Simulation summary

Within DFT-PBEsol, the band of the Si-N stretch of NH2 bonded to Hf and Si (3 modes per cell) at the reacting site after the step N-H* + HfI4 → N-HfI3* + HI on β-Si3N4(0001) with 6.0 NH2/nm² and 6.0 NH/nm² (simulation cell of 1.5 nm²) (remark: not checked against measurements; the product may have lower forms) is found to have an I_IR per cell (E ⊥ surface) of 99 km/mol.
Within DFT-PBEsol, the band of the C-H stretch of CH2 bonded to C and N (the lower in wavenumber of 2 such; 3 modes per cell) at the reacting site after the step N-H* + Hf(NEtMe)4 → N-Hf(NEtMe)3* + HNEtMe on Si(100)-(2×1), with one NH2 and one H on each dimer, and every NH2 on the same side of the row (1.2 nm² cell) (remark: not checked against measurements; the product may have lower forms; rough, from few k-points) is found to have an in-plane infrared intensity I_x + I_y per cell of 250 km/mol.
Within DFT-PBEsol, the band of the Si-O stretch of OH bonded to Si (mixed with the bend of OH bonded to Si; motion of the slab's own bonds; 6 modes per cell) at the reacting site after the step Hf-O-H* + TiCl4 → Hf-O-TiCl3* + HCl (earlier: HfCl4 binds at O-H and loses Cl as HCl, then H2O replaces the grafted group's Cl with OH, releasing HCl (three times)) on hydroxylated α-cristobalite SiO2(101) (single silanols, 4.9 OH/nm²) (simulation cell of 1.6 nm²) (remark: not checked against measurements; the product may have lower forms) is found to have an I_IR per cell (E ⊥ surface) of 180 km/mol.
The band of the O-H stretch of hydrogen-bonded OH bonded to Al and Hf (one mode per cell) at the reacting site after the step O-H* + HfCl4 → O-HfCl3* + HCl on OH/H-terminated AlN(10-10) (one OH on each surface Al, one H on each surface N) (simulation cell of 0.9 nm²) was studied in DFT-PBEsol (remark: not checked against measurements; the product may have lower forms; rough, from few k-points), where its in-plane infrared intensity I_x + I_y per cell equals 1300 km/mol.
The band of the Mo-O stretch of O bonded to Mo and two Ti (one mode per cell) at the reacting site before the step MoO2Cl* → MoO2* + Cl* (earlier: MoO2Cl2 dissociates at its bond to Cl) on bare anatase TiO2(101) (1.2 nm² cell) was studied in DFT-PBEsol (remark: not checked against measurements; rough, from few k-points), where its in-plane infrared intensity I_x + I_y per cell equals 400 km/mol.
Within DFT-PBEsol, the band of the bend of OH bonded to Ga (the lower in wavenumber of 2 such; one mode per cell) at the reacting site before the step O-H* + SiMe3(NMe2) → O-SiMe3* + HNMe2 on amorphous InGaZnO4 with 6.9 OH per nm² (1.2 nm² cell) (remark: not checked against measurements; one small patch, and a learned potential made the glass; rough, from few k-points) is found to have an in-plane infrared intensity I_x + I_y per cell of 74 km/mol.
The band of the rock of NH2 bonded to two Hf (2 modes per cell) at the reacting site after the step N-H* + HfCl4 → N-HfCl3* + HCl on aminated monoclinic HfO2(001), with 3.8 bridging NH2 and 3.8 bridging OH per nm² (1.1 nm² cell) was studied in r2SCAN+rVV10 (remark: not checked against measurements; the product may have lower forms; less sure, as it couples to atoms that were held), where its I_IR per cell (E ⊥ surface) equals 0.2 km/mol.
The band of the Si-H stretch of SiH bonded to three Ge (one mode per cell) at the reacting site before the step Si-H* + Hf(NEtMe)4 → Si-Hf(NEtMe)3* + HNEtMe on H/Si0.5Ge0.5(100)-(2×1) with two H per dimer (one on each atom) (simulation cell of 1.2 nm²) was studied in DFT-PBEsol (remark: not checked against measurements; one random arrangement of the alloy), where its I_IR per cell (E ⊥ surface) equals 16 km/mol.
The band of the bend of SH bonded to three Zn (the lower in wavenumber of 2 such; one mode per cell) at the reacting site before the step S-H* + HfCl4 → S-HfCl3* + HCl on zinc-blende ZnS(110) with 1 ML of H2S (one per surface Zn), one-third dissociated into SH and H (simulation cell of 1.2 nm²) was studied in r2SCAN+rVV10 (remark: not checked against measurements), where its I_IR per cell (E ⊥ surface) equals 0.6 km/mol.
The band of the antisymmetric W-F stretch of F bonded to Mo and W (mixed with the Mo-F stretch of F bonded to Mo and W; one mode per cell) at the reacting site after the step WF4* → WF3* + F* (earlier: WF6 dissociates at its bond to F, then the fragment gives F to the face) on clean Mo(110) (simulation cell of 1.1 nm²) was studied in r2SCAN+rVV10 (remark: not checked against measurements; the product may have lower forms), where its I_IR per cell (E ⊥ surface) equals 0.3 km/mol.
The band of the antisymmetric deformation of CH3 bonded to N (mixed with the umbrella of CH3 bonded to N; 16 modes per cell) at the reacting site after the step Hf(NMe2)4 → Hf(NMe2)3* + NMe2* on adsorbate-free Ge(100) with tilted dimers in a p(2×2) arrangement (simulation cell of 1.3 nm²) was studied in DFT-PBEsol (remark: not checked against measurements; another conformer than in r2SCAN+rVV10; the product may have lower forms), where its I_IR per cell (E ⊥ surface) equals 29 km/mol.
The band of the skeletal bend at N bonded to two C and Hf (mixed with the skeletal bend at Hf bonded to three N and Si; torsion of CH3 bonded to N; 2 modes per cell) at the reacting site after the step Si-H* + Hf(NMe2)4 → Si-Hf(NMe2)3* + HNMe2 on 4H-SiC(0001), with one H on each top Si atom (1.0 nm² cell) was studied in rev-vdW-DF2 (remark: not checked against measurements; the product may have lower forms; less sure, as it couples to atoms that were held), where its I_IR per cell (E ⊥ surface) equals 0.0 km/mol.
The band of the Mo-F stretch of F bonded to Mo (one mode per cell) at the reacting site after the step O-H* + (O)2MoF4* → (O)3MoF3* + HF (earlier: MoF6 binds at O-H and loses F as HF, then the grafted group loses F as HF to another O-H) on hydroxylated α-Al2O3(0001), with 15.3 bridging OH per nm² (1.4 nm² cell) was studied in DFT-PBEsol (remark: not checked against measurements; the product may have lower forms; less sure, as it couples to atoms that were held; rough, from few k-points), where its in-plane infrared intensity I_x + I_y per cell equals 210 km/mol.
Within DFT-PBEsol, the band of the rock of CH3 bonded to C (mixed with the twist of CH2 bonded to C and Zn; twist of CH2 bonded to C and Rh; the highest in wavenumber of 4 such; 2 modes per cell) at the reacting site after the step ZnEt2 → ZnEt* + Et* on bare Rh(111) (1.0 nm² cell) (remark: not checked against measurements; the product may have lower forms) is found to have an I_IR per cell (E ⊥ surface) of 0.7 km/mol.
The band of the bend of OH bonded to two Zr (the 3rd highest in wavenumber of 4 such; 3 modes per cell) at the reacting site before the step O-H* + SiMe3(NMe2) → O-SiMe3* + HNMe2 on hydroxylated m-ZrO2(001) with 7.5 bridging OH/nm² (simulation cell of 1.1 nm²) was studied in DFT-PBEsol (remark: not checked against measurements; less sure, as it couples to atoms that were held), where its I_IR per cell (E ⊥ surface) equals 48 km/mol.
The band of the symmetric Ru-Si stretch of SiH bonded to three Ru (one mode per cell) at the reacting site after the step SiH3* → SiH2* + H* (earlier: SiH4 dissociates at its bond to H) on clean Ru(0001) (simulation cell of 1.0 nm²) was studied in r2SCAN+rVV10 (remark: not checked against measurements; other bonds also changed, which the equation doesn't show; the product may have lower forms), where its I_IR per cell (E ⊥ surface) equals 2.8 km/mol.
The band of the rock of CH3 bonded to Si (the highest in wavenumber of 3 such; 3 modes per cell) at the reacting site before the step SiMe3* → SiMe2* + Me* (earlier: SiMe3(NMe2) dissociates at its bond to NMe2) on clean Al(111) (simulation cell of 1.1 nm²) was studied in rev-vdW-DF2 (remark: not checked against measurements), where its I_IR per cell (E ⊥ surface) equals 71 km/mol.
The band of the bend of CH bonded to two C and Pt (mixed with the C-C stretch of CH bonded to two C and Pt; the 2nd highest in wavenumber of 4 such; one mode per cell) at the reacting site after the step Pt(MeCp)Me3 → C9H15Pt* + H* (Pt(MeCp)Me3 dissociates at a C-H bond of the ring's methyl) on clean Ir(111) (simulation cell of 1.0 nm²) was studied in rev-vdW-DF2 (remark: not checked against measurements; the product may have lower forms), where its I_IR per cell (E ⊥ surface) equals 0.2 km/mol.
The band of the antisymmetric La-O stretch of O bonded to three La and Mo (mixed with the La-O stretch of O bonded to La and Mo; 2 modes per cell) at the reacting site after the step MoO2Cl2 → MoO2Cl* + Cl* on bare hexagonal La2O3(0001) (1.2 nm² cell) was studied in r2SCAN+rVV10 (remark: not checked against measurements; the product may have lower forms; less sure, as it couples to atoms that were held), where its I_IR per cell (E ⊥ surface) equals 0.1 km/mol.
The band of the skeletal bend at Ti bonded to three N and three O (mixed with the motion of the slab's own bonds; 5 modes per cell) on TiN(111), with a full layer of O in the places of the next N (simulation cell of 0.9 nm²) was studied in r2SCAN+rVV10 (remark: not checked against measurements; an idealized termination; less sure, as it couples to atoms that were held), where its I_IR per cell (E ⊥ surface) equals 0.0 km/mol.